First-principles data

- Li2Si3B2O10 (space group I-42d): r2SCAN V/N 10.0 Å^3/atom
- TeBr2F2 (space group Fmm2): r2SCAN V/N 28.4 Å^3/atom
- Ti2VIr2B2 (space group Cmmm): r2SCAN V/N 11.9 Å^3/atom
- NaCaAgO2 (space group I4mm): LAK V/N 15.2 Å^3/atom